When CsGdHgSe₃ in Cmcm is calculated with rev-vdW-DF2, the computed lowest direct bandgap is 1.27 eV. When it is measured, the band gap is 2.53 eV (orthorhombic, single crystal, (001) face).